First-principles data

When Ca2TaPbO6 [P4/mmm, no. 123] (at 2.5 GPa) is calculated with DFT (LDA), the a-axis length is 5.878 Å, the length of lattice vector c is 4.066 Å, the D_calc is 6.671 g/cm3, the average distance from each atom to its closest neighbor is 2.156 Å and the mean distance between the lead site and the 6 closest atoms is 2.163 Å. We ran PBEsol+U on LuZn3PAs2 [P-6m2, no. 187] (+1% uniaxial strain along [0001], other dimensions held) and found that its average electron effective mass is 0.10 m_0. When PtSiCSn [R3m, no. 160] (at 16 GPa) is calculated with rev-vdW-DF2, the ΔV/V is -8.636 %. We ran GFN1-xTB (tight binding) on ordered Ga0.5Al0.5P [P3m1, no. 156] and found that its volume is 22 Å^3/atom.